Simulation summary

AuBiO2 (P21/m) / MACE-MPA-0 (machine-learned potential) / formation energy -0.87 eV/atom
TiPdZn2 (F-43m) / RPA@r2SCAN / formation energy -0.42 eV/atom
Cu2Al2SeS3 (C2) / r2SCAN+SOC / formation energy -0.93 eV/atom
Cs2MgBrClI2 (Immm) / PET-MAD-S 1.6+D3(BJ) (machine-learned potential) / formation energy -2.03 eV/atom
Ti6Ru2CoNiCu2 (I4mm) / HSE06 / formation energy -0.37 eV/atom
SbAlF6 (R-3) / r2SCAN / formation energy -3.07 eV/atom
Sr2Ca4TeSe5 (C2/m) / HSE06 / formation energy -2.15 eV/atom
LaAgF4 (P4/mmm) / LDA / formation energy -3.18 eV/atom
MnMoF6 (R-3) / r2SCAN+rVV10 / formation energy -2.79 eV/atom
Zn3InGaO6 (R3m) / GAM / formation energy -1.44 eV/atom
MgB2SiN4 (I-42m) / RPA@r2SCAN / formation energy -0.86 eV/atom
BaSrAg2P2 (P-3m1) / PBEsol / formation energy -0.79 eV/atom
ZrGeO4 (I41/amd) / LAK (remark: doubtful: it includes the strain energy of another functional's geometry) / formation energy -2.89 eV/atom
Cs2SrSnTe4 (I-42m) / HSE06 / formation energy -1.07 eV/atom
TaMoRu3Rh3 (P-6m2) / r2SCAN / formation energy -0.30 eV/atom
MgCdHgSe3 (Cm) / PET-MAD-S 1.6+D3(BJ) (machine-learned potential) / formation energy -0.81 eV/atom
PtCu5 (P-62m) / HSE06 (remark: doubtful: it includes the strain energy of another functional's geometry) / formation energy -0.10 eV/atom
HfSnGe2O8 (C2/m) / r2SCAN / formation energy -2.24 eV/atom
MoIr5 (Cmmm) / HSE06 / formation energy -0.26 eV/atom
Rb4H4TeS3 (Cm) / LDA (remark: doubtful: it includes the strain energy of another functional's geometry) / formation energy -0.71 eV/atom
ZrMoC (P31m) / WC / formation energy -0.47 eV/atom
TaVMn (Imma) / HSE06 / formation energy 0.30 eV/atom
PbZnSnS3 (P3m1) / HSE06 (remark: doubtful: it includes the strain energy of another functional's geometry) / formation energy -0.44 eV/atom
MgPt2In (I4/mmm) / AM05+SOC (remark: doubtful: it includes the strain energy of another functional's geometry) / formation energy -0.61 eV/atom
Cu2CdPbTe4 (I-42m) / PBEsol / formation energy -0.12 eV/atom
ScZrSn (I4mm) / OFR2 (remark: doubtful: it relaxed to a cell whose proportions differ from the given one's by over 8%) / formation energy -0.41 eV/atom
In2SeMoO8 (Cmmm) / PBEsol / formation energy -1.43 eV/atom
VMo (Pm-3m) / rSCAN / formation energy -0.13 eV/atom
MoW3N8 (P-6m2) / PBEsol / formation energy -0.49 eV/atom
TiMnAu4 (C2/m) / LDA (remark: doubtful: it includes the strain energy of another functional's geometry) / formation energy -0.16 eV/atom
tetragonal PtS / RPA@r2SCAN / formation energy -0.50 eV/atom [measured: formation enthalpy = -0.431 eV/atom (cooperite (B17), 298 K)]
Pb4S3Te (Cmmm) / MACE-MPA-0 (machine-learned potential) / formation energy -0.48 eV/atom